Simulation summary

compound	space group	system	method	remark	result	measured
CrPAs	No. 12	(100)-oriented surface, 7.3 Å film	r²SCAN	doubtful	workfunction 4.70 eV	-
Fe2TeSO8F2	No. 5	-	r²SCAN	not the ground state	net spin moment 0.71 Bohr magnetons per atom	-
quartz (silicon dioxide)	No. 154	(0001)-oriented surface, 5.4 Å film	RPBE	doubtful: it includes the strain energy of another functional's geometry	surface formation energy 2.07 J/m²	SiO2 (quartz, P3121): mean surface energy 0.78 J/m² (powder)
wurtzite GeC	P63mc	(10-10) surface, 11.3 Å film, hydrogen-capped	GGA-PBE	-	CBM depth below vacuum 1.80 eV	-
Y4AsPS3	P-6m2	-	GGA-PBEsol	-	atomic volume 24.1 Å3/atom	-
TiGa3	-	(100) surface slab, about 8 Å thick, with Ge for the outermost Ga	GGA-PBEsol	-	mean NN distance 2.648 Å; thickness between the outermost atoms 6.071 Å; distance from a substituent to the closest unsubstituted atom of the slab 2.638 Å	-
NaCl-type aluminium arsenide	-	point defect V(As)[0], 54-atom cell	r²SCAN	-	near-Fermi-level density of states (DOS, window half-width ≈ 0.4 eV) 0.260 states/eV per atom	-
MoPAs	Cmc21	(110) surface, 12.4 Å film	GGA-PBEsol	doubtful: it includes the strain energy of another functional's geometry	surface formation energy 1.94 J/m²	-
TiZrS3Se	No. 156	point defect Lu(Zr), 1 in 4	DFT-LDA	doubtful: it includes the strain energy of another functional's geometry	energy of substitution 0.36 eV	-
MnP-type palladium monogermanide	No. 62	point defect Ge(i)[0], 32-atom cell, Ge-rich	r²SCAN	doubtful: it includes the strain energy of another functional's geometry	energy of formation 3.50 eV	-
HfSn2	No. 180	(0001)-oriented surface, 7.6 Å film	GGA-PBE	-	near-Fermi-level density of states (DOS, window half-width ≈ 0.2 eV) 0.811 states/eV per atom	-
Ta3Nb	No. 65	(010)-oriented surface, 7.1 Å film	GGA-PBEsol	-	near-Fermi-level density of states (DOS, window half-width ≈ 0.2 eV) 1.347 states/eV per atom	-
CaMg3	No. 225	point defect Cd(Mg) (next to 8 Mg), 1 in 24	r²SCAN	-	energy of substitution -0.28 eV	-
Si2CGe	No. 8	point defect Si(C)[0] (site 3 of 3), 36-atom cell	DFT-LDA	-	near-Fermi-level density of states (DOS, window half-width ≈ 0.4 eV) 0.121 states/eV per atom	-
MgBeO2	Cm	-	r²SCAN	-	me* 0.43 m0	-
ScSb3Te6	No. 8	-	PBE+D3(BJ)	-	calculated widest band gap in the vicinity of the Fermi level 0.284 eV; calculated energy gap between occupied and unoccupied states 0.284 eV	-
RbKH2In2B2P4O18	No. 1	-	LAK	doubtful: it includes the strain energy of another functional's geometry	ΔH_mix relative to KHInBP2O9 (P-1) and RbHInBP2O9 (P-1) 0.816 meV/atom	-
aluminum oxide chloride (AlOCl)	No. 59	2D slab, 3 layers	HSE06@PBE	-	calculated E_gap 7.46 eV	-
dipotassium trisulfide (K2S3)	No. 36	(100)-oriented surface, 11.0 Å film	PET-MAD-S 1.6 (machine-learned potential)	-	surface formation energy 0.29 J/m²	-
Li2Sc2TeSe3	No. 160	-	GGA-PBEsol	doubtful: the cell and its end members may not have kept one structure	ΔH_mix relative to LiScTe2 (R3m) and LiScSe2 (R3m) 9.346 meV/atom	-
TaWMo2S8	No. 25	point defect Cl(S) (next to 1 Mo and 2 W), 1 in 16	r2SCAN+SOC	-	near-Fermi-level density of states (DOS, window half-width ≈ 0.4 eV) 0.298 states/eV per atom	-
ScInAl2N4	P2/m	neutral Sc vacancy, 32-atom cell, from the pure elements	PET-OMat-S (machine-learned potential)	-	energy of formation 7.55 eV	-
SnSiO4	No. 47	-	GGA-PBEsol	-	E_form -2.06 eV/atom	-
LiMg3	No. 225	-	MEAM (force field)	-	compression modulus 30 GPa	-